Crystal, Symmetry, Case, Functional, Remark, CBM effective mass [m0]
MgZn3STe3, Amm2, -, r2SCAN, -, 0.15
Ca2MnS3, C2/m, at 6 GPa, PBEsol, -, 0.57
SiN2, Pa-3, -, HSE06, -, 0.60
C22H14N2, P21/c, -, rVV10, -, 1.45
ScInS2, R3m, -, vdW-DF2, -, 0.48
C7H11NO4, P21, -, r²SCAN+rVV10, doubtful, 3.52
C14H12F12I2N2, P-1, pressurized to 6 GPa, r²SCAN+D3(BJ), doubtful, 4.92
Ba2Zn2PSbO, Cm, lattice parameters set to Ba2Zn2PAsO values, r2SCAN, -, 0.26